First-principles data

| compound | symmetry | functional | remark | total magnetic moment per atom [μB/atom] |
|---|---|---|---|---|
| Co2Zn | P43212, No. 96 | DFT-r2SCAN | - | 1.2 |
| LiZnGa3As4 | P-43m | r²SCAN+rVV10 | - | 0.0 |
| Ca3Dy2Ge3O12 garnet | - | DFT-r2SCAN | 4f moments left out | 0.0 |
| KBaBiSnO6 | F-43m, No. 216 | DFT-r2SCAN | - | 0.0 |
| bismuth orthoborate (BiBO3) | R-3, No. 148 | DFT-r2SCAN | - | 0.0 |
| LiPd4 | I4/m, No. 87 | DFT-r2SCAN | - | 0.2 |
| Ag2HgSiSeS3 | Cm | DFT-HSE06 | - | 0.0 |
| Cu5O6 | C2/m | r²SCAN+U+rVV10 | - | 0.0 |